Within transition-state theory on rev-vdW-DF2//r²SCAN+rVV10 (no better than guessing on published processes), the initial uptake of tetrakis(tert-butoxo)hafnium after the inhibitor acetylacetone (enol) (100 Pa; a full layer wherever it stays) on pristine W(110) compared with an amorphous Si3N4 surface carrying 4.3 NH2 and 4.3 NH groups per nm² (P_prec = 10 Pa) (remark: this method missed its lab check on sticking probabilities; first steps on ideal surfaces, not a film's selectivity; one patch of a glass that a learned potential made; the slab has a lower form; this approach missed its lab check on selectivity; uptake on W(110) may be too high) is found to have a lg of the substrate-to-substrate uptake rate ratio, W(110) divided by Si3N4, T = 150 °C of -31.0, a lg of the substrate-to-substrate uptake rate ratio, W(110) divided by Si3N4, T = 250 °C of -25.2 and a lg of the substrate-to-substrate uptake rate ratio, W(110) divided by Si3N4, T = 350 °C of -21.3.